* amorphous In-Ga mixed oxide with a molar In-to-Ga ratio of 2:1, In atom (bonded to 6 O at 2.13 to 2.32 Å), defect-free, quenched sample 7: HSE06 on r2SCAN geometries (remark: such values missed their lab check, which had only other elements; a learned potential made the glass) indium-115 quadrupolar coupling C_Q -196 MHz
* amorphous In-Zn oxide (In:Zn = 2:1), In atom (bonded to 5 O; to 6 O without the defect; 2.44 Å from the defect) at an O vacancy with one H 2.7 Å away (charge -1; as H on metal; the missing O was bonded to 3 In and 1 Zn; the metals nearest to the vacant site are In at 1.5 Å, In at 2.1 Å, Zn at 2.2 Å, In at 2.4 Å and In at 3.7 Å): HSE06 on r2SCAN geometries (remark: such values missed their lab check, which had only other elements; a learned potential made the glass; it may ionize in a larger cell; metals trap two of the electrons, and in HSE06 such forms are almost never as stable as charge +1) indium-115 quadrupolar coupling C_Q 233 MHz